AuTi5N4 in R-3m by r2SCAN -> elastic shear modulus 126 GPa, Young's modulus E 321 GPa, Poisson coefficient 0.28, mass density 7.41 g/cm3, hydrostatic bulk modulus 239 GPa, universal anisotropy factor A_U 0.28
FeSn2(CN)6 in P-3 by HSE06 -> calculated smallest direct band-gap energy E_g,dir 4.87 eV, calculated E_g (with SOC) 4.71 eV, calculated direct band gap with SOC 4.83 eV
K2 Na1 Np1 Se4 in P2/m, #10 by r²SCAN+rVV10 -> E_f -1.42 eV atom⁻¹
Al1 Cu1 Ni2 in P4/mmm, #123 by r2SCAN -> absolute value of the nuclear quadrupole coupling constant of copper 15.8 MHz, highest zero-field quadrupole resonance frequency of the Cu nuclei 7.89 MHz, EFG V_zz (Al) -0.18 ×10²¹ V/m², quadrupole asymmetry parameter for aluminum 0.00, absolute value of the nuclear quadrupole coupling constant of aluminum 0.652 MHz, highest zero-field quadrupole resonance frequency of the Al nuclei 0.196 MHz
Ir3 Mo3 Rh2 in Immm, #71 by r2SCAN -> density of states at the Fermi level 0.68 per eV per atom
Br6 Cd1 Ga2 in C2/c, #15 by r²SCAN+rVV10 -> n-type DOS effective mass 1.5 m0, CB effective density of states at room temperature 4.5e+19 cm⁻³, splitting between the lowest and second-lowest conduction bands 0.35 eV, valence-band hole effective mass 2.2 m0, hole density-of-states effective mass 4.0 m0, 300 K effective density of valence-band states N_V 2e+20 cm⁻³
Li1 Se4 V2 in C2/m, #12 by r2SCAN -> V 3d partial density of states at the Fermi level per eV per V atom 1.05, Se 4p partial density of states at the Fermi level per eV per Se atom 0.18
CsErMnBr6 in P312 by r²SCAN+U+rVV10 -> volume per atom 38.2 Å³/atom